Calculated properties

According to r²SCAN, Ti5Rh4Ru [P4/mmm] has a formation energy of -0.8 eV/atom. According to GGA-PBEsol, Ti3Mo3Ge2Si [P-62m] has a formation energy of -0.6 eV/atom. At the rev-vdW-DF2 level, RhRbTe2 [R3m] shows a formation energy of -0.6 eV/atom. According to r2SCAN+rVV10, MgAsTe [Pmn21] (remark: doubtful: it includes the strain energy of another functional's geometry) has a formation energy of -0.4 eV/atom. At the SevenNet-0 (machine-learned potential) level, SrPt3Zn2 [P6/mmm] shows a formation energy of -0.8 eV/atom. At the GGA-PBEsol level, NiRhNb6 [Pm-3] shows a formation energy of -0.2 eV/atom. At the DFT-LDA level, TaLi3SSe3 [R3m] (remark: doubtful: it includes the strain energy of another functional's geometry) shows a formation energy of -1.0 eV/atom. According to RPA@r2SCAN, CsIrSe2 [R3m] has a formation energy of -0.7 eV/atom. At the LAK level, Mg2PbH6 [P4/mmm] shows a formation energy of 0.0 eV/atom. At the GGA-PBEsol level, Be2KCsBr6 [Cm] shows a formation energy of -1.5 eV/atom. At the r2SCAN+D3(BJ) level, Lu4Te5S [Pm] (remark: doubtful: it includes the strain energy of another functional's geometry) shows a formation energy of -1.7 eV/atom. According to DFT-LDA, InCu2BTe2Se2 [P1] has a formation energy of -0.1 eV/atom. According to GGA-PBEsol, In9Zr2Hf [Fmmm] has a formation energy of -0.2 eV/atom. According to r²SCAN, InFrO2 [I-42d] has a formation energy of -1.6 eV/atom. According to r2SCAN+D3(BJ)-ATM, FrNa3I4 [Cmmm] has a formation energy of -1.7 eV/atom. According to GGA-PBEsol, MgHgSi2Sb4 [I-4] has a formation energy of 0.1 eV/atom.